compound & symmetry & system & theory & remark & result \\
\hline
As$_{2}$Rh$_{2}$SeTe & P2$_{1}$ & - & SCAN0 & - & excess enthalpy over a mechanical mixture of P213 RhAsTe and P213 RhAsSe 25.70 meV/atom \\
GaLa$_{4}$Sb & C2/c & neutral La on the Sb site, 24-atom cell & DFT-PBEsol & - & D(E) averaged from about 0.4 eV below to about 0.4 eV above E$_{F}$ 1.145 states/eV per atom \\
In$_{5}$Sc$_{3}$ & Cmmm & neutral In monovacancy (site 3 of 3), 32-atom cell & DFT-PBEsol & - & D(E) averaged from about 0.4 eV below to about 0.4 eV above E$_{F}$ 0.676 states/eV per atom \\
BaBr$_{5}$CsLi$_{2}$ & P4/mmm & S at the Br position (6-fold site), 1 in 20 & DFT-PBEsol & - & net spin magnetisation per cell 1 Bohr magnetons; maximum local spin moment 0.581 Bohr magnetons \\
RuSc$_{2}$Sn & P4/mmm & - & hybrid DFT (HSE06) & - & ⟨v$_{F}$⟩ 6.312 10⁵ m/s \\
Sc3Ti2TaN6 & C2/m & neutral Ti vacancy, 36-atom cell, from the pure elements & MACE-MPA-0 (machine-learned potential) & - & E$_{f}$ 3.5 eV \\
Ca3InO & P63/mmc & - & DFT-PBEsol & - & volume per atom 23 Å^3/atom \\
Ca2CdSb2 & Pnma & (100) surface, 10.7 Å film & DFT-PBEsol & - & ionization potential 3.2 eV \\
AlCoPtTi & R3m & Nb at the Ti position, 1 in 8 & DFT-PBEsol & doubtful & net spin magnetisation per cell 0.099 Bohr magnetons; maximum local spin moment 1.234 Bohr magnetons \\
V6Ga2C & - & (101) film, about 9 Å thick (on the ordered crystal's own axes), with W for the outermost V & hybrid DFT (HSE06) & - & calculated energy gap 0.0 eV \\
Cu3PS2Se2 & Pmn21 & Te substituting for Se (site 1 of 2), 1 in 8 & DFT (r2SCAN) & - & unit-cell edge length a 7.403 Å; unit-cell edge length b 6.557 Å; lattice parameter c 6.263 Å; average distance from the impurity site to the 4 nearest atoms 2.517 Å; change in cell volume per atom 1.586 % \\
Ge4SSe2Te & Pm & sheet, 3 layers & DFT (LDA) & doubtful & EA 3.8 eV \\
MoTa$_{2}$V$_{3}$ & R-3m & Zr at the vanadium position, 1 in 12 & DFT (r2SCAN) & - & energy of substitution 1.7 eV \\
B2 AlNi & - & Sb at the Al position, 1 in 16 & DFT-PBEsol & - & D(E) averaged from about 0.4 eV below to about 0.4 eV above E$_{F}$ 0.411 states/eV per atom \\
Ni$_{2}$SbSn$_{2}$ & P2$_{1}$/m & - & DFT-PBEsol & - & formation energy from the elements -0.2 eV/atom \\
Se$_{4}$Te$_{2}$Zr$_{3}$ & C2/m & - & DFT (r2SCAN) & doubtful: the gap is so narrow that the bands may be crossed or inverted & calculated energy gap 0.0 eV \\
Cd$_{2}$O$_{4}$Sn & Pbam & Rh at the Cd position, 1 in 8 & hybrid DFT (HSE06) & - & calculated gap between the highest occupied and lowest unoccupied levels 1.059 eV; net spin magnetisation per cell 3 Bohr magnetons; maximum local spin moment 2.304 Bohr magnetons \\
Hg$_{2}$PoTe & P4/mmm & Ag at the Po position, 1 in 8 & DFT-PBEsol & - & D(E) averaged from about 0.4 eV below to about 0.4 eV above E$_{F}$ 0.499 states/eV per atom \\
BaRhZn$_{2}$ & R3m & Fe at the Rh position, 1 in 8 & DFT (LDA) & - & D(E) averaged from about 0.4 eV below to about 0.4 eV above E$_{F}$ 0.603 states/eV per atom; spin polarisation near the Fermi level -13.86 %; net spin magnetisation per cell 2.238 Bohr magnetons; maximum local spin moment 2.289 Bohr magnetons \\
HfIr$_{2}$Sc & I4/mmm & - & BEEF-vdW & doubtful: it includes the strain energy of another functional's geometry & formation energy from the elements -1.0 eV/atom \\
Al$_{3}$As$_{4}$Ga$_{2}$Sb & Imm2 & (010) face, 6.1 Å film & HISS & doubtful: it includes the strain energy of another functional's geometry & specific surface energy 0.8 J m⁻² \\
F$_{6}$MnNaRb$_{2}$ & I4/mmm & - & LDA+U & - & net magnetic moment μ 0.4 μ_B/atom \\
HfRhCuAl & F-43m & Zr substituting for Hf, 1 in 8 & DFT (r2SCAN) & - & D(E) averaged from about 0.4 eV below to about 0.4 eV above E$_{F}$ 0.540 states/eV per atom \\
Co$_{5}$Fe$_{4}$ & I4/mmm & Mn at the Fe position, 1 in 12 & DFT (r2SCAN) & - & energy of substitution 0.0 eV \\
Na$_{2}$SSb$_{2}$Se$_{3}$ & Pm & - & LAK & - & calculated energy gap 1.2 eV \\
AlNb$_{2}$Ru$_{3}$ & P4/mmm & neutral Ru monovacancy (8-fold site), 24-atom cell & rVV10 & - & D(E) averaged from about 0.4 eV below to about 0.4 eV above E$_{F}$ 0.592 states/eV per atom \\
W6Ag & - & (110) film, about 8 Å thick ({521} on the underlying cubic axes) & DFT (r2SCAN) & - & D(E) averaged from about 0.2 eV below to about 0.2 eV above E$_{F}$ 0.763 states/eV per atom \\
PdF3 & P321 & (10-10) surface, 6.3 Å film & DFT (r2SCAN) & - & ionization potential 8.3 eV \\
ilmenite NiTiO3 & R-3 & Mn substituting for Ti, 12.5% Mn & DFT (r2SCAN) & not the ground state & net spin magnetisation per cell 19 Bohr magnetons; maximum local spin moment 2.716 Bohr magnetons \\
Ge$_{2}$Mo & P6$_{2}$22 & (0001) face, 13.5 Å film & DFT (r2SCAN) & - & work function 4.3 eV \\
BeCN$_{2}$ & I-42d & Sb at the Be position, 1 in 12 & SevenNet-0 (machine-learned potential) & - & energy of substitution 3.3 eV \\
KMnF4 & P21/c & neutral K interstitial, 24-atom cell, from the pure elements & r2SCAN+rVV10 & doubtful: it includes the strain energy of another functional's geometry & E$_{f}$ -0.8 eV \\